Simulation summary

formula; space group; case; method; remark; ionization potential [eV]; lab value
Nb2O5; Pmmn; (010) surface, 19.3 Å film; DFT (PBE); -; 5.79; Nb2O5 (phase not stated): ionisation energy 7.79 eV
GeSb2Te4; R3m; sheet, 1 layer; r²SCAN+rVV10; doubtful; 5.24; -
Ge₂N₂O; Cmc2₁; (010) facet, 5.8 Å film; PBE+D3; -; 6.30; -
layered hexagonal AlN; -; (101̄0) facet, 8.6 Å film; MS2; -; 4.85; AlN (P63mc): ionisation energy 9.5 eV (air-exposed epitaxial film, unchanged after sputter and anneal, synchrotron ARUPS)
Ga2Al2PN3; Fmm2; (110) surface, 11.9 Å film; DFT (PBE); -; 4.50; -
InGa2As3; Imm2; (100) surface, 6.1 Å film; DFT (PBE); -; 4.86; -
Ga2AsSb; R3m; (11-20) surface, 10.4 Å film; DFT (PBEsol); -; 4.69; -
Ga₃PAs₂; Imm2; (100) facet, 3.9 Å film; HSE06@PBE; -; 5.74; -
GaAlN₂; -; (110) film, about 10 Å thick ({100} on the underlying cubic axes); DFT (PBEsol); -; 4.40; -
Tl₄V₂O₇; P3̄m1; (101̄0) facet, 5.3 Å film; DFT (PBE); -; 5.79; -
MoSeTe; -; sheet; DFT (PBEsol); doubtful; 4.90; -
BiSbTe₃; -; neutral tellurium-site vacancy (V_Te) (next to 3 Bi and 3 Sb) in a sheet, 35-atom cell; hybrid DFT (HSE06); doubtful; 5.15; -
Bi₂Sb₂Te₅Se; -; sheet; PW91; doubtful; 4.94; -
AlNbO₄; Pbcn; (010) facet, 16.9 Å film; r²SCAN+D3(BJ); -; 7.11; -
InN; -; (101̄0) facet, 9.2 Å film; DFT (PBEsol); -; 5.16; -
CuPt-type InGaAs₂; -; (112̄0) facet, 4.2 Å film; DFT (PBE); -; 5.19; -
AgInI4; P2/m; sheet, 3 layers; PBE+D3; -; 5.56; -
TiO₂; P6₂22; (112̄0) facet, 9.5 Å film; hybrid DFT (HSE06); -; 8.26; TiO2 (phase not stated): ionisation energy 7.3 eV
ZnTe; -; (10-10) film, about 11 Å thick; PBE+D3; -; 5.09; -
SbBr₃; C2/m; sheet, 2 layers; PBEsol+D3(BJ); -; 6.64; -
In₃Al₂P₃As₂; R3m; (112̄0) facet, 8.3 Å film; WC; -; 5.20; -
InGaAlAs₃; Imm2; (100) facet, 8.3 Å film; PBE+D3; -; 4.98; -
orthorhombic CaH₂; -; (010) facet, 7.1 Å film; DFT (PBEsol); -; 4.54; -
chalcopyrite CuGaSe2; I-42d; (110) surface, 4.0 Å film; DFT (PBEsol); -; 5.60; -